Calculated properties

We ran GGA-PBEsol on NaScAg2Cl6 (R3) and found that its ΔEf is -1.42 eV atom⁻¹.
When PtZnSi (F-43m) is calculated with PET-MAD-S 1.6 (machine-learned potential), the ΔEf is -0.45 eV atom⁻¹.
We ran revTPSS on Mg5Pd (P-62m) and found that its ΔEf is -0.20 eV atom⁻¹.
We ran r²SCAN on Ca2Cu3Ga (Cm) and found that its ΔEf is -0.22 eV atom⁻¹.
We ran RPA@r²SCAN on 2H-CuGaO2 (P63/mmc) and found that its ΔEf is -1.58 eV atom⁻¹.
In experiments on SnS2 (P-3m1), the formation enthalpy is -154 kJ/mol (298 K). We ran rev-vdW-DF2 on tin disulfide (Pa-3) (remark: doubtful: it includes the strain energy of another functional's geometry) and found that its ΔEf is -0.34 eV atom⁻¹.
When ScRu2P2 (I4/mmm) is calculated with PET-MAD-S 1.6 (machine-learned potential), the ΔEf is -1.07 eV atom⁻¹.
When Hf2SnGeO8 (C222) is calculated with SCAN+rVV10, the ΔEf is -2.83 eV atom⁻¹.